Computed values

S at the asymmetric 52.2° grain boundary (3 -4 0)/(2 -11 10) (Σ75) in bcc W, lowest arrangement found, 2.66 solute atoms per nm² / r2SCAN (remark: not checked against measurements) / mean solute segregation energy relative to the most stable bulk W site (negative for binding) -3.60 eV